Calculated properties

lanthanum monosilicate in C2/c, No. 15 by r2SCAN meta-GGA → ε<sub>s</sub> 16.4
nickel(II) tellurite in Pnma, No. 62 by r2SCAN+U and HSE06 → ε<sub>s</sub> 15.6
ordered GaSb<sub>0.75</sub>As<sub>0.25</sub> in P-43m, No. 215 by r2SCAN and r2SCAN+rVV10 → ε<sub>s</sub> 16.4; vs observed: GaSb0.75As0.25 (alloy): static permittivity = 13.6 (film, 77 K, spectral thermal emittance)
CaBi2B4O10 in P-1 by r2SCAN meta-GGA → ε<sub>s</sub> 15.1
V<sub>6</sub>O<sub>5</sub>F<sub>19</sub> in Cm, No. 8 by r2SCAN+U+rVV10 and HSE06 → ε<sub>s</sub> 15.3
potassium sodium indium phosphide (K<sub>2</sub>NaInP<sub>2</sub>) in Ibam, No. 72 by r2SCAN and r2SCAN+rVV10 → ε<sub>s</sub> 11.2
Mn<sub>2</sub>(PO<sub>4</sub>)Cl in Pna2<sub>1</sub>, No. 33 by r2SCAN+U and HSE06 → ε<sub>s</sub> 8.3
tellurium(IV) oxide in Fdd2, No. 43 by r2SCAN meta-GGA → ε<sub>s</sub> 17.3; vs observed: TeO2 (P41212): static permittivity = 23.4 (single crystal, 298 K)